According to HSE06 on r2SCAN geometries, an O atom (bonded to 3 In and 1 Ga; 2.63 Å from the defect) at interstitial H (charge -1; as H on metal; nearest metals Ga at 1.6 Å, Ga at 2.6 Å, In at 2.7 Å, Zn at 2.9 Å and Ga at 3.0 Å) in amorphous InGaZnO4 (remark: such values missed their lab check; a learned potential made the glass; usually not the lowest form at this charge) has a quadrupole coupling C_Q of ¹⁷O of -2.46 MHz.

At the r2SCAN level, a Zn atom (bonded to 4 O; 3.78 Å from the defect) at an O vacancy holding two H (charge +2; as one H on metal and a hydroxyl; the missing O was bonded to 3 In and 1 Ga; nearest metals Ga at 1.7 Å, In at 2.3 Å, In at 2.6 Å, In at 2.9 Å and In at 3.3 Å) in amorphous 3:1:1 indium-gallium-zinc oxide (remark: not checked against measurements; a learned potential made the glass; without the cell's charged background, about 0.2 eV higher per unit of positive charge; with the core hole its sign may differ) shows an initial-state Zn 1s binding-energy shift (relative to its element's mean in the defect-free film) of 0.10 eV and an initial-state Zn 1s binding-energy shift (relative to the same atom without the defect) of -0.02 eV.